Calculated properties

AlC₂Ta₃ MAX phase, Al-site Zn (Zn(Al)), 12.5% Zn by PBE -> a-axis lattice constant 3.102 Å, cell parameter along the c axis 19.23 Å, average distance from the dopant site to its 12 nearest neighbors 2.982 Å, change in average atomic volume 0.018 %
indium gallium selenide InGaSe₂ [P3̄m1], two-dimensional structure, 4 layers by PBE+D3(BJ) -> theoretical bandgap 0.66 eV
In5PAs4 [Cm], Zn substituting for In (site 1 of 5), 20% Zn by mBJ -> theoretical largest energy gap near the Fermi level 0.955 eV, theoretical electronic gap between occupied and empty levels 0.000 eV
Al3As2Sb [Imm2], neutral Sb vacancy, 30-atom cell by LAK (remark: doubtful) -> total spin magnetic moment of the cell 1 μB
AsGa₆P₅ [Cm], neutral Ga vacancy defect (Vac(Ga)) (site 3 of 6), 36-atom cell by r2SCAN (remark: doubtful: the moment doesn't fit the electron count, so bands are partly filled on this k-mesh) -> theoretical largest energy gap near the Fermi level 0.350 eV, theoretical electronic gap between occupied and empty levels 0.000 eV
C54-titanium disilicide(010) surface, 6.1 Å film by PBEsol -> average nearest-neighbor distance 2.502 Å, vertical distance between the film's topmost and bottommost nuclei 5.147 Å, minimum nearest-neighbour distance 2.473 Å
In₃P₂Sb [I4̄m2] by r2SCAN -> G_H 28.94 GPa, Young's modulus E in the Hill approximation 74.50 GPa, c11 104.6 GPa, c12 25.52 GPa, c13 45.33 GPa, c33 83.41 GPa
HfVO4 [P21], (100) surface, 9.6 Å film by PBEsol+U -> magnetization M 0.17 μ_B/atom
cobalt nickel silicide Co₂NiSi₆ [P3̄m1], (112̄0) slab, 7.5 Å film by PET-OMat-S (machine-learned potential) -> γ_surf 1.54 J/m2
In3GaSe4 [Pm], sheet, 2 layers by r2SCAN+D3(BJ) (remark: doubtful) -> EA 4.58 eV
cadmium zinc selenide Cd₇ZnSe₈ [P3m1], Cd-site Al (Al(Cd)) (site 5 of 7), 1 in 21 by PBEsol -> a-axis lattice constant 4.267 Å, cell parameter along the c axis 27.86 Å, average distance from the dopant site to its 4 nearest neighbors 2.430 Å, change in average atomic volume -0.160 %
rock-salt MgSe [Fm-3m], (110) surface, 9.7 Å film by PBEsol -> theoretical bandgap 0.59 eV [lab value: bulk MgSe (zinc blende, F-43m): band gap 4.05 eV (300 K)]
AsIn₆P₂Sb₃(101̄0) surface [P31m], 13.4 Å film by WC -> IP 4.62 eV
MgBe3O4 [Cm], (010) surface, 7.1 Å film by PBE0@PBE -> theoretical E_g^dir 6.289 eV
NiAl [Cmmm], under -2% of biaxial strain in the (110) plane by r2SCAN -> density of states within about 0.4 eV of the Fermi energy 0.411 states/eV per atom
GaIn₃SSeTe₂, two-dimensional structure by HSE06 -> IP 6.17 eV
tetragonal rutile stannic oxide(100) surface, 11.9 Å film by HSE06@PBE -> theoretical E_g^dir 3.054 eV [lab value: bulk SnO2 (P42/mnm): band gap 3.6 eV (bulk)]
AlAsBiGa [R3m], neutral Ga vacancy defect (Vac(Ga)), 28-atom cell by PBE+D3 -> density of states within about 0.4 eV of the Fermi energy 0.263 states/eV per atom
titanium monosilicide [Cmmm], neutral Si vacancy defect (Vac(Si)), 32-atom cell, Ti-rich by PET-OMat-S (machine-learned potential) -> formation enthalpy 0.77 eV
magnesium sulfide MgS₂ [R3̄m] by HSE06 -> theoretical E_g^dir 2.229 eV
Ni-Al compound Ni₃Al₄ [P1̄], neutral Ni-on-Al antisite defect (Ni(Al)) (site 2 of 2), 35-atom cell, Al-rich by LDA (remark: doubtful: it includes the strain energy of another functional's geometry) -> formation enthalpy 2.63 eV
indium(III) arsenide, neutral In vacancy defect (Vac(In)), 32-atom cell by r2SCAN (remark: doubtful: the moment doesn't fit the electron count, so bands are partly filled on this k-mesh) -> total spin magnetic moment of the cell 1.888 μB, largest local spin magnetic moment μ_spin 0.166 μB
Br₃ClGa₂Ni₂S₄, two-dimensional structure by r2SCAN -> magnetization M 0.03 μ_B/atom
Lu-Zr compound LuZr [Cm], (010) slab, 4.9 Å film by PBEsol -> work function Φ 3.11 eV
C40 tantalum digermanide(0001) surface, 11.3 Å film by PBE -> γ_surf 1.73 J/m2
In₂SSe [P3̄m1], two-dimensional structure, 1 layer by HSE06@PBE (remark: doubtful) -> IP 6.78 eV
In3Te4 [R-3m], neutral Te interstitial, 28-atom cell, Te-rich by LDA (remark: doubtful: it includes the strain energy of another functional's geometry) -> formation enthalpy 1.66 eV
rock-salt lanthanum monoselenide(110) surface, 10.6 Å film by LDA -> average nearest-neighbor distance 2.934 Å, vertical distance between the film's topmost and bottommost nuclei 8.578 Å, minimum nearest-neighbour distance 2.856 Å
indium aluminum antimonide InAlSb₂ [P4̄m2] by PBE+D3(BJ) -> theoretical bandgap 0.49 eV
orthorhombic nickel monogermanide(010) surface [Pnma], 5.2 Å film by PBE -> average nearest-neighbor distance 2.331 Å, vertical distance between the film's topmost and bottommost nuclei 3.354 Å, minimum nearest-neighbour distance 2.328 Å
AsB₂N(010) surface [C2/m], 4.0 Å film by PBEsol -> γ_surf 1.45 J/m2
SnSi3Ge4 [P-43m] by PBEsol -> polycrystalline shear wave velocity 3.268 km s⁻¹, Debye temperature Θ_D from the average sound velocity 378.9 K